crystalline Mo3Ru on amorphous ZrO2 with 4.5 O/nm² between them / r2SCAN meta-GGA (remark: a learned potential made the glass; this method failed its lab check) / metal gate effective work function: 4.382 eV
Co₃Cd–a-ZrO₂ interface / r2SCAN meta-GGA (remark: a learned potential made the glass; this method failed a lab check: effective work function on HfO₂) / metal gate effective work function: 4.026 eV
crystalline Ir₃Hf–a-ZrO₂ interface, with 2 O/nm² at the interface / r2SCAN meta-GGA (remark: a learned potential made the glass; this method failed its lab check) / metal gate effective work function: 4.580 eV
crystalline W₃TaC₄–a-ZrO₂ interface / r2SCAN meta-GGA (remark: a learned potential made the glass; this method failed its lab check) / metal gate effective work function: 3.950 eV